{"formula": "3C-SiC", "sg": "F-43m", "case": "H on C's site, neutral, 1 unpaired electron, H relaxed off the site, 1e20 defects/cm³", "xc": "PBEsol (partly with r²SCAN force constants) + T-matrix and Boltzmann transport", "remark": "the same calculation in r2SCAN missed its lab check; leaves out scattering by the defect's spin or reorientation; may not be converged in the phonon mesh; from a small supercell, whose images affect the defect strongly", "lattice thermal conductivity (T = 300 K, boundary mean free path Λb = 20 nm) [W/(m K)]": 26.6, "lattice thermal conductivity (T = 300 K, boundary mean free path Λb = 100 nm) [W/(m K)]": 51.5, "lattice thermal conductivity (T = 300 K, boundary mean free path Λb = 1000 nm) [W/(m K)]": 80.5}